Computed values

| Compound | Symmetry | System | Theory | Remark | Result |
|---|---|---|---|---|---|
| N3Ta4 | I4/mmm | Ni diffusion by exchange with a vacancy, ordered alloy, substitutional on the Ta site, paired with a Ta vacancy | optB86b-vdW on r2SCAN geometries | the same calculation in r2SCAN missed its lab check | extrinsic diffusion activation energy (fixed vacancy concentration) 3.72 eV |
| CH3C(CH)O* dissociation to CH3CCH* + O* on the TiN(100) surface exposing both N and Ti | - | - | harmonic transition-state theory on optB88-vdW//rev-vdW-DF2 | the same calculation in rev-vdW-DF2 missed its lab check on barriers | base-10 logarithm of the forward reaction rate constant in s⁻¹ at 200 °C -1.2; base-10 logarithm of the forward reaction rate constant in s⁻¹ at 300 °C 1.5; base-10 logarithm of the forward reaction rate constant in s⁻¹ at 400 °C 3.5; log₁₀(k_−1/s⁻¹), reverse step, per site with θ = 1 for each reacting adsorbate, T = 300 °C 10.0 |
| one NH3 molecule on free-standing nanoporous graphene (one C6 ring removed, 6 edge atoms each passivated by one H) | - | - | r2SCAN+rVV10 | r2SCAN+rVV10 missed its lab check on the few such cases measured | energy at the translocation transition state relative to the isolated gas species and membrane 1.76 eV; physical adsorption energy (negative = energetically favorable) -0.420 eV; activation barrier E_a for the physisorbed species to penetrate the sheet 2.18 eV |
| GaInO4Zn | P2/m | O-site S (S_O), Ga and Zn ordered in rows, charge +3, spin 1/2, on the O site with 3 In and 1 Zn at a mean 2.12 Å, about C1 symmetry, nucleus: Zn with 3 O at 1.85 to 1.99 Å and 1 S at 2.37 Å, 2.37 Å from the atom with the most spin | PBEsol on HSE06 geometries | this charge is never the stable one | net spin within the atom's Voronoi cell 0.042 electrons |
| bare Cu(111) | - | surface Cu atom (bonded to 9 Cu, and to C of the adsorbate; 0.1 Å above the adsorbate-free surface's top heavy atom; one of 3 alike) beside intact adsorbed CH2, coverage 1.14 per nm² | r2SCAN on r2SCAN+rVV10 geometries | - | ground-state partial charge on Cu from Bader analysis 0.14 e; atoms-in-molecules (AIM) charge on Cu with the core vacancy present and its charge counted 0.63 e; highest minus lowest initial-state Cu 2p3/2 core-level shift (CLS) among like atoms 0.28 eV |
| wurtzite AlN with In on 33.3% of the cation sites | - | (0001) film at +2% biaxial strain, one quasi-random Al32In16N48 cell, uniform polarization reversal through the layered hexagonal structure | r2SCAN meta-GGA | not checked against measurements | switching barrier E_b 397.3 meV per formula unit; reaction energy of polarization switching, E_final − E_initial, without dopant rearrangement -0.1 meV per formula unit; spontaneous polarisation along c, taken as half the switched charge 116.7 μC/cm2 |
| InP(100)-(2×2), ending in P dimers with one H each | - | band of the P-H stretch of PH bonded to two In and P (4 modes per cell), 1.4 nm² surface cell | DFT (PBEsol) | - | average length of the stretching bonds 1.429 angstrom |
| vitreous ZrO2 | - | reaction Zr-O + H2 → Zr-H + H-O of one molecule with one Zr-O bond, one bond chosen as representative, 2.13 Å long, coordination 6 O at the attacked Zr and 3 Zr at the leaving O, angles to the bond at that O 110° and 143° | r2SCAN on r2SCAN+rVV10 geometries | the same calculation in r2SCAN+rVV10 missed its lab check on reaction energies; a learned potential made the glass; other bonds change too; the search is unsure in glasses with a metal; the attacked bond doesn't fully break | net reaction energy E_rxn (reference: molecule in vacuum and empty glass matrix, negative values favorable) 1.68 eV |